First-principles data

transition-state theory on r2SCAN+rVV10 (no better than guessing on published processes) run on bare W(110) versus amorphous Si3N4 with 4.3 NH2 and 4.3 NH per nm², initial uptake of HfCl4 after the inhibitor trimethylamine (100 Pa; a layer with a one-molecule gap in each cell wherever it stays), precursor at 10 Pa (remark: this method missed its lab check on sticking probabilities; first steps on ideal surfaces, not a film's selectivity; one patch of a glass that a learned potential made; the limits are for a further step that takes 1 s or no time; the slab has a lower form; this approach missed its lab check on selectivity; uptake on Si3N4 may be too high; uptake on W(110) is rough) finished: lower limit of log10 r_uptake(W(110)) − log10 r_uptake(Si3N4) at 250 °C = -1.2, lower limit of log10 r_uptake(W(110)) − log10 r_uptake(Si3N4) at 350 °C = -3.8, upper limit of the common logarithm of the uptake rate on W(110) divided by that on Si3N4, 250 °C = 0.0, upper limit of the common logarithm of the uptake rate on W(110) divided by that on Si3N4, 350 °C = 0.0